Calculations on the gas-phase dissociative ionization e⁻ + SbOBr2 → SbBr2⁺ + O + 2 e⁻ with CCSD(T)//ωB97X-D3(BJ) (remark: not checked against measurements) yield a thermochemical threshold energy at 0 K of 10.98 eV.
With DFT (PBEsol), we obtain for O_i defect in an MIM stack, Pt(111)/a-HfO₂/Pt(111) (within the electrode, d = 2.9 Å from interface 1, 9.9×10¹³ cm^-2) (remark: one site in one model) a Bader charge of the O atom of -0.75 e.
Calculations on the reaction F* + MoCl5 → Cl* + MoFCl4 on amorphous SiO2 with 4.1 F per nm² (1.45 nm² cell, gas at 10 Pa) with transition-state theory on optB88-vdW//r2SCAN+rVV10 (remark: r2SCAN+rVV10 missed its lab check on sticking probabilities; one patch of a glass that a learned potential made; the slab has a lower form) yield a log10 of the net rate per site in s⁻¹, ignoring competing reactions (150 °C) of -6.7, a log10 of the net rate per site in s⁻¹, ignoring competing reactions (250 °C) of -5.7, a log10 of the net rate per site in s⁻¹, ignoring competing reactions (350 °C) of -5.0 and a log10 of the net rate per site in s⁻¹, ignoring competing reactions (450 °C) of -4.4.
With a mean-field microkinetic model on r2SCAN+rVV10//rev-vdW-DF2 (worse than guessing on published processes), we obtain for ruthenium thermal ALD on Ru(101̄5), metal precursor Ru(C5H4C2H5)2, co-reactant H₂O (doses: 10 Pa for 2 s then 100 Pa for 10 s, with 5 s purges) (remark: this model missed its lab check; every site acts as a step edge in the model; the precursor already loosens a ligand as it lands; the model has no sink for the precursor's carbon, so any that stays limits growth; no growth of Ru; that may be false, as this functional puts deposition too far uphill; not yet steady) a net Ru growth per cycle (200 °C) of 0.00 atoms/nm².
With RPBE//rev-vdW-DF2, we obtain for I₄Mo (space group Cmc2₁, No. 36) (remark: open d shells are described poorly without a U; only collinear orders in a small cell were searched) a net magnetic moment per formula unit of 0.00 μB and a largest atomic moment of 1.00 μB.
With scalar-relativistic r2SCAN, we obtain for a single gas-phase pair of neutral Zn and Cs atoms (lowest state found, V(r)/(Z_1Z_2e²/4πε_0r)) (remark: not checked against measurements) a screening function (2.2 Å apart) of 0.000279, a screening function (2.4 Å apart) of 0.000180, a screening function (2.6 Å apart) of 0.000117, a screening function (2.8 Å apart) of 7.96e-05, a screening function (3 Å apart) of 5.12e-05 and a screening function (3.25 Å apart) of 1.74e-05.
With r2SCAN+rVV10, we obtain for the reaction O-H* + Sn(iPr)(NMe2)3 → O-Sn(iPr)(NMe2)2* + HNMe2 (first ligand exchange) on hydroxylated bixbyite In2O3(111), with 3.4 bridging OH per nm² (1.78 nm² cell) (remark: not checked against measurements) an adsorption energy before reaction (negative if bound) of -1.80 eV, a reaction energy (from the separated reactants to the separated products) of -0.90 eV, a reaction energy (from the separated reactants to the separated products, at the best site found) of -2.04 eV, a reaction energy (from the separated reactants to the adsorbed products, before desorption) of -1.79 eV and a desorption energy of the gaseous product of 0.89 eV.
Calculations on an I atom (bonded to Si of the surface) of reacted SiH2I2 (split into ClH2ISi (with Cl from the slab, with no bond to the surface) and I (on Si)) on (2×1)-reconstructed Si(100) surface with each dimer atom capped by one Cl (at a coverage of 0.85/nm²) with r2SCAN on r2SCAN+rVV10 geometries (remark: other products may be lower) yield a Bader charge of I (ground state) of -0.47 e, a Bader charge of I (with the core hole, counting its charge) of 0.10 e and an adsorbate's gain of Bader electrons with the core hole (which overstates the charge transfer) of 0.37.
Calculations on the reaction CH3CO* → CH3C* + O* on Rh(111) precovered with 6.0 CH3C per nm² (1.01 nm² cell) with r2SCAN+rVV10//rev-vdW-DF2 (remark: the same calculation in rev-vdW-DF2 missed its lab check on clean surfaces' barriers; the slab's lower magnetic state isn't used) yield an activation barrier from the adsorbed reactant of 1.76 eV, a reverse activation barrier from the separately adsorbed products of 1.79 eV and an energy of the transition state less that on the clean surface, both relative to the gas of 0.66 eV.
Calculations on the Σ57 STGB with boundary plane (871) and tilt axis [1̄11] in bcc tungsten with DFT (PBEsol) (remark: the same calculation in r2SCAN missed its lab check) yield a grain boundary energy of 1.984 J/m².
Calculations on the decomposition CH₃CHCH* → CH₂CHCH* + H* over Ni-terminated δ-Ni₂Si(100), indexed with b < a < c with optB88-vdW//rev-vdW-DF2 (remark: not checked against measurements) yield a reaction energy (each species adsorbed separately) of 0.46 eV.
With ωB97M-V//PBE0-D3(BJ), we obtain for the gas-phase reaction SiCl3(Me-amd) → SiCl3 + Me-amd (Me-amd: N,N'-dimethylacetamidinato) (remark: not checked against measurements) a bond dissociation enthalpy at 298 K of 428.1 kJ/mol, a Gibbs energy of reaction at 298 K and 1 bar of 369 kJ/mol, a Gibbs energy of reaction at 500 K and 1 bar of 327 kJ/mol and a Gibbs energy of reaction at 700 K and 1 bar of 285 kJ/mol.
Calculations on the C₂H₂_ads → CHC_ads + H_ads step on the Ru/Si-terminated surface of CsCl-type RuSi(110) with rev-vdW-DF2 (remark: not checked against measurements) yield a reaction energy (each species adsorbed separately) of 0.38 eV.
With ωB97M-V without VV10//ωB97X-D3(BJ), we obtain for gaseous Si(NHSiMe3) (name: (trimethylsilylamido)silicon) (remark: not checked against measurements) a mean static electronic polarizability of 16.2 Å³.
With ωB97M-V//r2SCAN+rVV10, we obtain for WF6 adsorbed on fluorinated monoclinic ZrO2(-111), with 18.0 F per nm² (coverage 0.75 per nm², intact) (remark: not checked against measurements; the surface is metastable, as it has a lower form) an adsorption energy (negative if bound) of -0.51 eV.
With r2SCAN on HSE06 geometries, we obtain for a Mg_C center in diamond (C) (charge 0, spin 1, about C3v symmetry, nucleus: C with 4 C at 1.53 to 1.54 Å, 3.7 Å from the atom with the most spin, mean of 6 alike) a net spin on the atom (in its Voronoi cell) of 0.010 electrons.